Within BEEF-vdW, Mo incorporated on the Zr sublattice (11-fold site) in Zr2Sn (space group No. 194) (1 in 24) is found to have a substitution energy of 1.63 eV. Sr substituting for Ba (6-fold site) in Ba2TiO4 (space group P21/c) (1 in 8) was studied in SevenNet-l3i5 (machine-learned potential), where its substitution energy equals 0.04 eV. Within AM05, P incorporated on the Se sublattice (site 2 of 2) in Zn8S3Se2Te3 (space group No. 6) (1 in 4) (remark: doubtful: it includes the strain energy of another functional's geometry) is found to have a substitution energy of 1.51 eV. Ti incorporated on the Hf sublattice in hafnium diantimonide (space group No. 140) (1 in 8) was studied in r2SCAN+SOC (remark: doubtful: it includes the strain energy of another functional's geometry), where its substitution energy equals 0.19 eV. Within r²SCAN, In substituting for Al (next to 12 Al) in Cu2Al5 (space group R-3m) (1 in 35) is found to have a substitution energy of 0.93 eV. Cl incorporated on the S sublattice in Pb4SnSSe4 (space group No. 160) (1 in 4) was studied in LDA, where its substitution energy equals -0.29 eV. Bi substituting for Pt in Pt2Al3 (space group P-3m1) (1 in 12) was studied in AM05 (remark: doubtful: it includes the strain energy of another functional's geometry), where its substitution energy equals 5.19 eV. Mg substituting for In (site 1 of 2) in Sc12TiIn3 (space group P4/mmm) (1 in 6) was studied in HSE06 (remark: doubtful: it includes the strain energy of another functional's geometry), where its substitution energy equals 1.34 eV. Within PBEsol, Ce incorporated on the Eu sublattice in EuCuOSe (space group No. 129) (1 in 8) is found to have a substitution energy of -1.86 eV. Ba incorporated on the Sr sublattice (14-fold site) in Sr3Pd (space group No. 63) (1 in 18) was studied in r²SCAN, where its substitution energy equals 0.05 eV. S substituting for P (next to 2 Al and 2 In) in In4Al2N3P3 (space group Cm) (1 in 9) was studied in optPBE-vdW (remark: doubtful: it includes the strain energy of another functional's geometry), where its substitution energy equals -1.49 eV. Within PET-OMAD-S+D3(BJ) (machine-learned potential), C substituting for N in Ga4NP2As (space group Cm) (1 in 4) is found to have a substitution energy of 2.03 eV. Within PET-OMAD-S (machine-learned potential), In incorporated on the Si sublattice (site 1 of 2) in TiMo2Si2C5 (space group No. 156) (1 in 8) is found to have a substitution energy of 2.82 eV. Se incorporated on the P sublattice (site 2 of 2) in MgP2 (space group No. 33) (1 in 16) was studied in LDA (remark: doubtful: it includes the strain energy of another functional's geometry), where its substitution energy equals 0.52 eV. Within SevenNet-l3i5 (machine-learned potential), Sb incorporated on the Te sublattice (5-fold site) in a sheet of SnGeTe2 (1 in 18) is found to have a substitution energy of 0.63 eV. Cd incorporated on the Co sublattice in Y2CoNiB2N2 (space group No. 115) (1 in 4) was studied in HSE06, where its substitution energy equals 2.10 eV.